spinel nickel germanate, Pb incorporated on the Ge sublattice, 1 in every 4 substituted
functional: vdW-DF2
substitution energy: 2.07 eV

CaCoSb2 in P4/nmm, Mn substituting for Co, 1 in 8
functional: r2SCAN+rVV10
remark: doubtful: it includes the strain energy of another functional's geometry
substitution energy: -0.18 eV

TaSi2 in P3112, Bi substituting for Ta, 1 in 9
functional: LAK
remark: doubtful: it includes the strain energy of another functional's geometry
substitution energy: 7.45 eV

Ag2BiInS4 in Pmn21, Si substituting for In, 1 in 4
functional: r2SCAN+rVV10
remark: doubtful: it includes the strain energy of another functional's geometry
substitution energy: 0.32 eV

tetragonal zinc silicate (Zn₂SiO₄) in I4̄2d, no. 122, As incorporated on the Zn sublattice, 1 in every 8 substituted
functional: SOGGA
remark: doubtful: it includes the strain energy of another functional's geometry
substitution energy: 3.69 eV

MoVS3Te in P-6m2, Re substituting for Mo (next to 6 S), 1 in 6
functional: r2SCAN+D3(BJ)
substitution energy: 1.51 eV

tetragonal Pt₃Al in P4/mbm, no. 127, Mn incorporated on the Al sublattice, 1 in every 8 substituted
functional: r2SCAN+rVV10
remark: doubtful: it includes the strain energy of another functional's geometry
substitution energy: 1.15 eV

monoclinic Hf₂Se₃Te in Pm, no. 6, Bi incorporated on the Se sublattice (site 2 of 3), 1 in every 12 substituted
functional: DFT-r2SCAN
remark: doubtful: it includes the strain energy of another functional's geometry
substitution energy: 2.95 eV

rhombohedral Fe₃Co₅ in R3̄m, no. 166, Ru incorporated on the Co sublattice (next to 8 Co), 1 in every 20 substituted
functional: PET-OMat-S (machine-learned potential)
substitution energy: 0.74 eV

monoclinic Al₆PAs₄Sb in Pm, no. 6, Se incorporated on the Sb sublattice, 1 in every 4 substituted
functional: DFT-PBEsol
remark: doubtful
substitution energy: -0.80 eV

hexagonal CaHf₃N₄ in P6₃/mmc, no. 194, Na incorporated on the Ca sublattice, 1 in every 6 substituted
functional: DFT-r2SCAN
substitution energy: 1.08 eV

monoclinic Cu₂CdGeS₃Te in Cm, no. 8, As incorporated on the S sublattice (site 1 of 2), 1 in every 12 substituted
functional: PET-OMat-S (machine-learned potential)
substitution energy: 1.12 eV

wolframite-type indium tantalate, Mo incorporated on the Ta sublattice, 1 in every 4 substituted
functional: DFT-HSE06
substitution energy: 4.22 eV

Y2PtSi3 in P6/mmm, Zn substituting for Si, 1 in 12
functional: PET-OMat-S (machine-learned potential)
substitution energy: 0.64 eV

orthorhombic scandium(III) sulfide (Sc₂S₃) in Fddd, no. 70, Sb incorporated on the S sublattice (site 2 of 2), 1 in every 24 substituted
functional: DFT-HSE06
remark: doubtful: it includes the strain energy of another functional's geometry
substitution energy: 3.77 eV

orthorhombic aluminum arsenate (AlAsO₄) in Cmmm, no. 65, Cl incorporated on the O sublattice (next to 2 Al and 1 As), 1 in every 32 substituted
functional: AM05
remark: doubtful: it includes the strain energy of another functional's geometry
substitution energy: 4.86 eV

scrutinyite (lead dioxide), Cl incorporated on the O sublattice, 1 in every 16 substituted
functional: DFT-HSE06
substitution energy: 1.23 eV

tetragonal Zr₂PtSi₂ in P4/mbm, no. 127, Cu incorporated on the Pt sublattice, 1 in every 6 substituted
functional: PET-OMat-S (machine-learned potential)
substitution energy: 1.81 eV

HfSnS2Te2 in P3m1, Cl substituting for Te (site 4 of 4), 1 in 12
functional: r2SCAN+D3(BJ)
substitution energy: -1.27 eV

tetragonal beryllium oxide (BeO) in P4₂/mnm, no. 136, H incorporated on the O sublattice, 1 in every 32 substituted
functional: MS-PBEl
remark: doubtful: it includes the strain energy of another functional's geometry
substitution energy: 8.72 eV

tetradymite-type Sb₂SeTe₂, In incorporated on the Sb sublattice, 1 in every 14 substituted
functional: MS0
remark: doubtful: it includes the strain energy of another functional's geometry
substitution energy: -0.46 eV

cubic MnNi₃Se₄ in P4̄3m, no. 215, As incorporated on the Se sublattice, 1 in every 16 substituted
functional: DFT-HSE06
substitution energy: 0.55 eV

rhombohedral Pb₃SnO₆ in R3̄, no. 148, As incorporated on the Sn sublattice, 1 in every 4 substituted
functional: DFT-r2SCAN
remark: doubtful
substitution energy: 1.87 eV

trigonal CaMgPt₂Al₂ in P3̄m1, no. 164, In incorporated on the Al sublattice, 1 in every 12 substituted
functional: DFT-PBEsol
substitution energy: 0.45 eV

clinopyroxene magnesium metagermanate in C2/c, no. 15, Si incorporated on the Ge sublattice, 1 in every 8 substituted
functional: DFT-PBEsol
remark: doubtful: the cell isn't fully relaxed
substitution energy: -3.28 eV

triclinic In₄Ga₃As₃Sb₄ in P1, no. 1, Te incorporated on the As sublattice (next to 4 In), 1 in every 6 substituted
functional: DFT-PBEsol
remark: doubtful
substitution energy: 0.18 eV

trigonal HfZr₄NbN₆ in P3m1, no. 156, O incorporated on the N sublattice (site 5 of 6), 1 in every 18 substituted
functional: DFT-PBEsol
substitution energy: -1.28 eV

tetragonal Si₇C in I4̄2m, no. 121, N incorporated on the C sublattice, 1 in every 8 substituted
functional: PET-OMAD-S (machine-learned potential)
substitution energy: -0.53 eV

monoclinic Sr₆SeTe₅ in C2/m, no. 12, Bi incorporated on the Te sublattice (site 1 of 3), 1 in every 15 substituted
functional: r2SCAN+D3(BJ)
substitution energy: 2.94 eV

trigonal Ni₂Ag₂In₅Bi in P3m1, no. 156, Ga incorporated on the In sublattice (6-fold site), 1 in every 15 substituted
functional: AM05
remark: doubtful: it includes the strain energy of another functional's geometry
substitution energy: -0.22 eV

Rb4CuSi2O7 in P-1, S substituting for O (site 3 of 4), 1 in 14
functional: DFT-HSE06
substitution energy: 2.36 eV

tetragonal YGeS in I4/mmm, no. 139, Bi incorporated on the Ge sublattice, 1 in every 10 substituted
functional: PET-MAD-S 1.6 (machine-learned potential)
substitution energy: 0.11 eV